Q: What does PBEsol on r2SCAN geometries give for Au_Ti in a-Ti38B25N37 (mean across local environments, one per site) (remark: not checked against measurements; a learned potential made the glass; some hops differ from the host atom's; only 2 sites gave a value; sites were chosen for an easy hop of the host's atom)?
A: The Ea(vacancy hop) − Ea(Ti self-hop), from barrier difference minus vacancy binding is -0.32 eV.